DFT results

Formula; System; Method; Remark; Result
Ti-doped tetragonal HfO2 (P42/nmc) with 6.25% of the cation sites substituted; in-plane lattice fixed to the polar phase's (001) plane at 0% biaxial strain, most stable orientation of this phase, one Hf30Ti2O64 special quasirandom structure; r2SCAN+rVV10; the tetragonal cell is distorted, and is tetragonal only on average; "calculated density 10.155 g/cm^3; ω_eff of the polar phonons 241 cm⁻¹"
solid Zr(C14H25N2)2(NEt2)2 (C14H25N2 has SMILES CC(=NC1CCCCC1)[N-]C1CCCCC1); molecular solid crystallizing in P21/c, primitive cell containing 4 formula units; rev-vdW-DF2; -; "crystal density 1.211 g/cm^3; lattice repeat distance along the unique axis 34.721 angstrom"
solid ZnCl2; framework structure, space group I-42d, 2 formula units per primitive cell; rev-vdW-DF2; -; "crystal density 3.066 g/cm^3; lattice constant a 5.347 Å; lattice constant c 10.329 Å; frequency of the lowest optical mode at the Γ point 76 cm⁻¹"
tetragonal ZrO2:In,Nb (P42/nmc, 3.12% In and 3.12% Nb relative to all cations); stress-free, Zr30InNbO64 SQS supercell, one configuration; r2SCAN+rVV10; -; "calculated density 6.122 g/cm^3; ω_eff of the polar phonons 200 cm⁻¹"